First-principles data

Compound	Space group	System	Method	Remark	Electron drift mobility in the photodiode [cm2/V·s]	μ_h (photodiode) [cm2/V·s]
TlMg2SbO6	R3	wavelength: 266, thickness: 1000, diameter: 30, bias: 2, gap: HSE06, bands: semilocal, shift: 0.76	AMSET (on r2SCAN's bands)	with an input set by hand	118.3	3.5